First-principles data

Crystal, Space group, System, lab value, Theory, Remark, Result
In2AsSb, P3m1, "(11-20) surface, 6.8 Å film", -, revPBE+D3(BJ), -, ionization potential 4.9 eV
berndtite (SnS2), "P-3m1, no. 164", "sheet, layer count 5", "SnS2 (P-3m1): ionisation energy = 6.44 eV (single crystal, 300 K, slight surface contamination, possible band bending, XPS)", HSE06@PBE, -, ionization potential 7.1 eV
WSSe, "R3m, no. 160", "sheet, layer count 2", -, WC, doubtful, electron affinity 3.4 eV
ordered RbPbCl1.5I0.5Br, "Pmm2, no. 25", -, -, r2SCAN, -, hole mass (harmonic mean over directions) 0.226 m_e
TiW3C2N2, "P3m1, no. 156", "P replacing C (P_{C}) (next to 6 W), 1/8 substitution", -, PBEsol, -, lattice constant a 2.911 Å; lattice constant c 11.32 Å; mean distance from the doped site to its 6 nearest neighbours 2.288 Å; change in volume per atom 2.687 %
Ga2AlAs3, "Cm, no. 8", "(010) facet, 18.1 Å thick", -, HSE06@PBE, -, calculated smallest direct gap 1.670 eV
α′-CoFe, -, "(110) facet, 4.0 Å thick", -, PBE, -, work function 4.7 eV
ZnSiAsSb, "R3m, no. 160", "neutral vacant As site (Va_{As}), calculated in a cell of 28 atoms", -, optB88-vdW, -, density of states within about 0.4 eV of the Fermi level 0.158 states/eV per atom
rhombohedral CdSnO3, -, "(0001) facet, 10.0 Å thick", -, PBE, -, electron affinity 4.6 eV
PdNi, -, "(110) film, approx. thickness: 9 Å, orientation: {100} (parent cubic basis)", -, PBEsol, -, net magnetic moment 0.6 μB per atom
FeB-type YNi, "Pnma, no. 62", -, -, PBE, -, density of states within about 0.2 eV of the Fermi level 0.766 states/eV per atom
Ga6N5As, "P3m1, no. 156", "neutral vacant N site (Va_{N}) (site 2 of 5), calculated in a cell of 36 atoms", -, PBEsol, -, mean outward shift of the defect site's first shell of neighbours -0.225 Å; largest shift of a host atom 0.996 Å
SnSeS, "Imma, no. 74", -, -, PBE, -, mean distance from Se to its 3 nearest neighbours 2.737 Å
BiSb3SeTe5, "Cm, no. 8", "(010) facet, 4.3 Å thick", -, revPBE, doubtful: it includes the strain energy of another functional's geometry, surface energy 0.1 J/m²
FeCoB, "Fmmm, no. 69", -, -, r2SCAN, -, net magnetic moment 1.2 μB per atom
marcasite-type CrSb2, -, "(001) facet, 7.9 Å thick", -, PBE, -, net magnetic moment 1.1 μB per atom
ordered PdTeSe0.5S0.5, "P3m1, no. 156", "neutral Se antisite on the Pd site (Se_{Pd}) (next to 6 Te), 36-atom supercell, elemental reference states", -, r2SCAN+D3(BJ), doubtful: it includes the strain energy of another functional's geometry, formation energy 1.5 eV
manganosite (MnO), -, "(001) facet, 6.5 Å thick", -, rigid-ion Morse (force field), not the ground state, surface energy 1.0 J/m²
NbWS4, Pmmn, -, -, PBE+D3(BJ), -, volume 18 Å³ per atom
Na4SnS4, "P-421c, no. 114", "(001) facet, 3.5 Å thick", -, PET-OMAD-S (machine-learned potential), -, surface energy 0.3 J/m²
ThSc3As4, "Pm-3m, no. 221", "Sn replacing As (Sn_{As}) (next to 6 Sc), x_Sn = 12.5%", -, r2SCAN+SOC, -, density of states within about 0.4 eV of the Fermi level 0.258 states/eV per atom
K2PtS2, "Immm, no. 71", "(010) facet, 13.7 Å thick", -, RPBE, -, electron affinity 3.3 eV
alpha-As2Te3, "C2/m, no. 12", "(100) facet, 13.9 Å thick", bulk As2Te3 (C2/m): band gap = 1.0 eV (298 K), HSE06@PBE, -, calculated smallest direct gap 0.964 eV
GaSbSTe2, "Imm2, no. 44", -, -, PBEsol, -, formation energy -0.1 eV per atom
LaCoSi, "P4/nmm, no. 129", "(100) facet, 6.0 Å thick", -, LDA, -, density of states within about 0.2 eV of the Fermi level 0.885 states/eV per atom
β-NaS, -, "neutral vacant Na site (Va_{Na}) (site 2 of 2), calculated in a cell of 32 atoms", -, r2SCAN, -, mean outward shift of the defect site's first shell of neighbours 0.000 Å; largest shift of a host atom 0.111 Å
Y3Ag2, "P4/mbm, no. 127", "(100) facet, 4.2 Å thick", -, MACE-MPA-0 (machine-learned potential), -, surface energy 1.0 J/m²
Sr3ZrTiRuO9, "P3m1, no. 156", -, -, PBEsol, doubtful: the cell and its end members may not have kept one structure, energy of mixing from Sr3Ti2RuO9 and Sr3Zr2RuO9 in the P-3m1 structure 1.211 meV/atom
full-Heusler VMn2Al, -, "Ge replacing Al (Ge_{Al}), 1/8 substitution", -, PBE, doubtful, lattice constant a 5.803 Å; mean distance from the doped site to its 8 nearest neighbours 2.511 Å; change in volume per atom -0.447 %
Ca4AsSbO, "I4mm, no. 107", "(100) facet, 9.1 Å thick", -, PBE, doubtful: it includes the strain energy of another functional's geometry, surface energy 0.8 J/m²
Sn2Si3C2Ge3, R3m, -, -, PBEsol, without LO-TO splitting, highest zone-center phonon frequency 708 cm⁻¹
InSbSeTe2, R3m, -, -, PET-MAD-S 1.6+D3(BJ) (machine-learned potential), -, elastic constant C44 7.17 GPa; Poisson's ratio (Hill average) 0.402